{"compound": "low-density SiO2 glass", "system": "reaction Si-O + HCl → Si-Cl + H-O of one molecule with one Si-O bond, at a typical Si–O–Si linkage of 127°, breaking bond 1.63 Å, target Si bonded to 4 O, leaving O to 2 Si", "method": "rev-vdW-DF2 on r2SCAN+rVV10 geometries", "remark": "the same calculation in r2SCAN+rVV10 missed its lab check on reaction energies; the glass is a bond-switching model", "ΔE_rxn (vs. free molecule + empty glass, negative = favourable) [eV]": 1.27}
{"compound": "slab model of the orthorhombic Pca21 ZrO2 (001) surface (free-standing, 6 cation layers)", "system": "polar axis c, 1×2 cell, with 2 × (OH⁻ added on the positive face and H⁺ added on the negative face), doped with 1 N for O and 1 F for O per 53 Å² cell, dopants in the outermost cation layer at the polarization's negative face", "method": "PBEsol on r2SCAN+rVV10 geometries", "remark": "not checked against measurements", "E_sol(N), HF and NH3 consumed, H2O released [eV per N]": 0.077}
{"compound": "monoclinic Ga2O3", "system": "Sb-for-Ga substitution, Ga site, CN = 6 (O), d_avg = 2.00 Å, M = 1 μB (q = +1), 0 μB (q = 0)", "method": "hybrid DFT (HSE06)", "remark": "one charge is never the lowest (negative U); the host also self-traps holes; such energies were too low in their lab check", "vertical transition energy for radiative hole capture, initial charge state 0 [eV]": 2.11}
{"compound": "gas-phase ligand exchange MoH2(EtCp)2 + Al(CH3)3 → MoH(EtCp)2(CH3) + AlH(CH3)2", "method": "transition-state theory with Eckart tunneling on ωB97M-V//ωB97X-D3(BJ)", "remark": "not checked against measurements", "log10 k at 100 °C (high-pressure limit, k in cm³ molecule⁻¹ s⁻¹)": -36.5, "log10 k at 200 °C (high-pressure limit, k in cm³ molecule⁻¹ s⁻¹)": -32.1, "log10 k at 300 °C (high-pressure limit, k in cm³ molecule⁻¹ s⁻¹)": -29.2, "log10 k at 400 °C (high-pressure limit, k in cm³ molecule⁻¹ s⁻¹)": -27.2}
{"compound": "intermediate minimum on the potential energy surface for the gas-phase oxidative addition Mo(C6H6)(CO)2 + CH4 → MoH(C6H6)(CH3)(CO)2", "system": "off-path singlet with both the original and the newly formed bonds", "method": "ωB97X-D3(BJ)", "scissile C–H bond distance [Å]": 1.12, "C-H Mayer bond order (bond broken by the reaction)": 0.89, "Mo–C separation for the bond created by the reaction [Å]": 2.67, "Mo-C Mayer bond order (bond formed by the reaction)": 0.21, "Mo–H separation for the bond created by the reaction [Å]": 2.16, "Mo-H Mayer bond order (bond formed by the reaction)": 0.10}
{"compound": "CH3OH(ads) → CH2OH(ads) + H(ads) on Me-amd-precovered (2.5 nm⁻²) Rh(111)", "system": "1.57 nm² cell, Me-amd: N,N'-dimethylacetamidinate", "method": "RPBE//rev-vdW-DF2", "remark": "it binds differently on the clean surface; the clean surface's cell may differ in width", "transition-state energy relative to that on the clean surface, both referenced to the gas phase [eV]": 0.27}
{"compound": "pristine Cu(110) after an uptake of 11.2 N atoms nm⁻²", "system": "recoil ejection of N from the surface, outward normal impulse on an outermost nitrogen atom bound to the surface via 4 copper neighbors, 0.72 nm² simulation cell at 0 K", "method": "r2SCAN molecular dynamics", "remark": "this method missed its lab check on differences between elements' cohesive energies", "threshold recoil energy [eV]": 6.01, "Eth(recoil)/E_removal(frozen atoms)": 1.09}
{"compound": "non-crystalline In-Zn oxide of metal composition In:Zn = 2:1", "system": "O atom (bonded to 3 In and 1 Zn at 1.97 to 2.33 Å), pristine, quenched model 7", "method": "DFT (r2SCAN)", "remark": "such values missed their lab check; a learned potential made the glass", "electric quadrupole coupling constant C_Q of the O-17 nucleus [MHz]": 1.02, "asymmetry ηQ of the quadrupole coupling tensor": 0.72}